Simulation summary

[DFT-PBEsol] cubic Fe (space group Im3̄m), [111] tensile deformation with full transverse and shear relaxation (remark: past the first instability in PBEsol): magnetic moment (per 1-atom cell, at 25% tensile strain) = 2.32 μB, magnetic moment (per 1-atom cell, at 27.5% tensile strain) = 2.34 μB, magnetic moment (per 1-atom cell, at 30% tensile strain) = 2.35 μB, magnetic moment (per 1-atom cell, at 32.5% tensile strain) = 2.37 μB, magnetic moment (per 1-atom cell, at 35% tensile strain) = 2.39 μB